First-principles data

Q: What does r2SCAN meta-GGA give for an O atom (bonded to 2 In, 1 Ga and 1 Zn; 3.03 Å from the defect) at interstitial H (charge -1; as H on metal; nearest metals Zn at 1.7 Å, Zn at 1.7 Å, Zn at 2.5 Å, Zn at 2.7 Å and In at 3.0 Å) in amorphous phase of In-Ga-Zn-O with 2:1:3 cation stoichiometry (remark: such values missed their lab check; a learned potential made the glass; usually not the lowest form at this charge; includes a lasting rearrangement of the glass)?
A: The quadrupole coupling C_Q of ¹⁷O is 2.02 MHz and the field-gradient asymmetry η is 0.63.

Q: What does RPBE//r2SCAN+rVV10 give for the etch step *Zr + *NH2 + HF(g) → *Zr-F + NH3(g) (HF turning NH2 into NH3; once the site has reacted with 2 HF) on ZrN(100) at zero adsorbate coverage (cell area 1.36 nm²) (remark: not checked against measurements; a better way to the gas may need less; its electronic state is in doubt)?
A: The overall barrier (largest rise from any state to a later one, desorption included) is 1.05 eV.

Task: estimate the r2SCAN+rVV10 result for NH2 on AlN(0001) with F:top-Al = 3:4 (non-dissociative adsorption, θ = 1.00 nm⁻²) (remark: the slab has an unscreened polarization field; a bond of the surface opens).
Answer: deformation energy of the surface 0.70 eV, deformation energy of the adsorbate 0.09 eV, interaction energy of the deformed adsorbate and surface -3.15 eV, nonlocal dispersion term of the adsorption energy -0.10 eV, zero-point energy change on adsorption 0.15 eV and highest harmonic wavenumber of the adsorbate 3498 cm-1

Q: What does optB86b-vdW on r2SCAN geometries give for vacancy-assisted Sb migration in C2SiTi3 (space group P6_3/mmc) (substitutional on the Si site, paired with V_Si) (remark: not checked against measurements)?
A: The solute-vacancy binding energy (positive if they attract) is 0.11 eV.

Task: estimate the HSE06 (partly with r2SCAN force constants) + T-matrix and Boltzmann transport result for the Mn_{i} defect in 3C-CSi (space group F-43m) (charge +1, defect conc. 1E20 cm-3, w/o free-carrier scattering) (remark: the same calculation in r2SCAN missed its lab check on dopants that give free carriers; the defect's scattering is probably a little low; may not be converged in the phonon mesh).
Answer: reduction of the lattice thermal conductivity at 300 K 50 % and added thermal resistivity at 300 K 1.8 m K/kW

Task: estimate the HSE06 hybrid DFT result for Si_{Ga}-V_{Ga} in GaN (most favourable atomic arrangement for each defect charge) (remark: the spin is unsure; not checked against measurements).
Answer: transition level above the valence band top at a hydrostatic volume change of -1.5% (0/-1) 1.494 eV, transition level above the valence band top at a hydrostatic volume change of +1.5% (0/-1) 1.499 eV, transition level above the valence band top at -2% biaxial strain in the (001) plane (0/-1) 1.427 eV, transition level above the valence band top at +2% biaxial strain in the (001) plane (0/-1) 1.407 eV, transition level above the valence band top at -1% strain under uniaxial stress along [100] in the most favourable orientation (0/-1) 1.440 eV and transition level above the valence band top at +1% strain under uniaxial stress along [100] in the most favourable orientation (0/-1) 1.475 eV

Task: estimate the r2SCAN with semicore states result for an O atom (bonded to 1 In and 2 Ga at 1.84 to 2.15 Å) in indium gallium oxide (amorphous, 3 In per 1 Ga) (quenched structure 5, no defects) (remark: such values missed their lab check; a learned potential made the glass).
Answer: quadrupole coupling C_Q of ¹⁷O 4.91 MHz

Task: estimate the HISS result for the Y_{Zr} defect in m-O2Zr (total magnetization (μB): 1 for q = 0, 0 for q = -1) (remark: the same atoms are lower as another defect; the host also self-traps holes; from an extrapolated curve; such barriers missed their lab check, and real ones can be far lower).
Answer: classical capture barrier from the configuration-coordinate curves (hole capture at charge -1) 0.02 eV and Marcus capture barrier (hole capture at charge -1) 0.02 eV